Computed values

cubic MnIrPtAl (F-43m, No. 216); r2SCAN+rVV10; D(E) averaged from about 0.2 eV below to about 0.2 eV above EF: 0.312 states/eV per atom; mean Fermi speed: 5.874 10⁵ m/s; spin polarization near the Fermi level: 26.16 %; largest atomic spin magnetic moment: 3.978 μB
cubic Sc6Al2CN (Fm-3m, No. 225), +1.2% uniaxial strain parallel to [111]; DFT (PBEsol); D(E) averaged from about 0.2 eV below to about 0.2 eV above EF: 0.333 states/eV per atom; energy relative to the unstrained structure: 1.589 meV atom⁻¹; uniaxial stress (+ tensile, − compressive): 2.441 GPa
tetragonal Mg2Ga (P4/nmm, No. 129), in the Mg2Si lattice; vdW-DF3-opt2; D(E) averaged from about 0.2 eV below to about 0.2 eV above EF: 0.380 states/eV per atom
rhombohedral KCO3 (R-3c, No. 167); HISS (remark: doubtful: the average over energy may be far from the value at the Fermi level itself, and can even change the other way); D(E) averaged from about 0.2 eV below to about 0.2 eV above EF: 1.063 states/eV per atom
hexagonal W2Al (P6_3/mmc, No. 194); vdW-DF-cx; D(E) averaged from about 0.2 eV below to about 0.2 eV above EF: 0.697 states/eV per atom
tetragonal Ti2Pt2NiCuAl2 (P-4m2, No. 115), 10 GPa; r2SCAN meta-GGA; D(E) averaged from about 0.2 eV below to about 0.2 eV above EF: 0.570 states/eV per atom
orthorhombic W2RuNi (Pmm2, No. 25), +2% strain along the [001] axis, no transverse cell relaxation; HSE06 hybrid DFT (remark: doubtful: the average over energy may be far from the value at the Fermi level itself, and can even change the other way); D(E) averaged from about 0.2 eV below to about 0.2 eV above EF: 0.658 states/eV per atom
tetragonal Sc3PTe2 (I4/mmm, No. 139); HSE06 hybrid DFT; D(E) averaged from about 0.2 eV below to about 0.2 eV above EF: 0.356 states/eV per atom; Hill shear modulus: 39.96 GPa; VRH Young's modulus: 99.36 GPa; elastic modulus C11: 139.4 GPa; elastic modulus C12: 59.92 GPa; elastic modulus C13: 38.13 GPa
monoclinic Sn2GePb5 (Pm, No. 6); PBEsol+SOC; D(E) averaged from about 0.2 eV below to about 0.2 eV above EF: 0.168 states/eV per atom
rhombohedral Ti2AgAl3 (R-3m, No. 166); TPSS; D(E) averaged from about 0.2 eV below to about 0.2 eV above EF: 0.788 states/eV per atom; spin polarization near the Fermi level: -27.47 %; largest atomic spin magnetic moment: 0.517 μB
NbNi5 (F-43m), at 6 GPa; PBEsol+SOC; D(E) averaged from about 0.2 eV below to about 0.2 eV above EF: 0.769 states/eV per atom
LaNi2Ga (R-3m), on the lattice of LaNi2Si; vdW-DF2 (remark: doubtful: the average over energy may be far from the value at the Fermi level itself, and can even change the other way); D(E) averaged from about 0.2 eV below to about 0.2 eV above EF: 0.705 states/eV per atom
tetragonal TaIrCoNi (I-4m2, No. 119), in the TaIrPtNi lattice; DFT (PBEsol); D(E) averaged from about 0.2 eV below to about 0.2 eV above EF: 1.200 states/eV per atom; mean Fermi speed: 2.516 10⁵ m/s; spin polarization near the Fermi level: -47.50 %; largest atomic spin magnetic moment: 0.849 μB
cubic Ba3La (Fm-3m, No. 225); DFT (PBEsol); D(E) averaged from about 0.2 eV below to about 0.2 eV above EF: 1.104 states/eV per atom; mean Fermi speed: 3.324 10⁵ m/s; Hill shear modulus: 9.90 GPa; VRH Young's modulus: 23.65 GPa; elastic modulus C11: 20.45 GPa; elastic modulus C12: 9.14 GPa
trigonal CuZrSe2 (P-3m1, No. 164); r2SCAN+D3(BJ); D(E) averaged from about 0.2 eV below to about 0.2 eV above EF: 0.413 states/eV per atom; mean Fermi speed: 5.311 10⁵ m/s
monoclinic Co3Ag2Ni (C2/m, No. 12); DFT-LDA; D(E) averaged from about 0.2 eV below to about 0.2 eV above EF: 1.017 states/eV per atom; spin polarization near the Fermi level: -66.65 %; largest atomic spin magnetic moment: 1.712 μB
trigonal SnGe2 (P-3m1, No. 164), -1% (0001) biaxial strain; r2SCAN+SOC; D(E) averaged from about 0.2 eV below to about 0.2 eV above EF: 0.028 states/eV per atom; energy relative to the unstrained structure: 2.376 meV atom⁻¹; ⟨σ∥⟩ (tension positive): -1.437 GPa
tetragonal ZrPtPd2 (P4/mmm, No. 123); vdW-DF2 (remark: doubtful: the average over energy may be far from the value at the Fermi level itself, and can even change the other way); D(E) averaged from about 0.2 eV below to about 0.2 eV above EF: 0.453 states/eV per atom; mean Fermi speed: 2.380 10⁵ m/s
orthorhombic Sc2NiBi (Amm2, No. 38); r2SCAN meta-GGA; D(E) averaged from about 0.2 eV below to about 0.2 eV above EF: 0.491 states/eV per atom; mean Fermi speed: 3.214 10⁵ m/s
tetragonal Ni2CuAl (P4/mmm, No. 123); DFT (PBEsol); D(E) averaged from about 0.2 eV below to about 0.2 eV above EF: 0.270 states/eV per atom; mean Fermi speed: 4.286 10⁵ m/s; Hill shear modulus: 91.48 GPa; VRH Young's modulus: 236.3 GPa; elastic modulus C11: 277.9 GPa; elastic modulus C12: 125.4 GPa
orthorhombic CrRh2 (Immm, No. 71), in the MoRh2 lattice; r2SCAN meta-GGA (remark: doubtful); D(E) averaged from about 0.2 eV below to about 0.2 eV above EF: 1.000 states/eV per atom; mean Fermi speed: 3.714 10⁵ m/s; spin polarization near the Fermi level: 23.75 %; largest atomic spin magnetic moment: 3.176 μB
tetragonal CaLa2Ga3 (P4/mmm, No. 123), +1.2% uniaxial strain parallel to [001]; r2SCAN meta-GGA; D(E) averaged from about 0.2 eV below to about 0.2 eV above EF: 0.700 states/eV per atom; energy relative to the unstrained structure: 0.658 meV atom⁻¹; uniaxial stress (+ tensile, − compressive): 0.427 GPa
cubic ScIrRh6 (Fm-3m, No. 225); PBEsol+SOC; D(E) averaged from about 0.2 eV below to about 0.2 eV above EF: 0.908 states/eV per atom
hexagonal PdCu5 (P-62m, No. 189); DFT (PBEsol); D(E) averaged from about 0.2 eV below to about 0.2 eV above EF: 0.352 states/eV per atom; ħω_p (directional average): 7.225 eV; ab-plane unscreened plasma frequency: 7.474 eV; unscreened plasma frequency along c: 6.699 eV; direction-averaged ρλ: 8.008 10⁻¹⁶ Ω m²; product of resistivity and electron mean free path in the ab plane: 7.402 10⁻¹⁶ Ω m²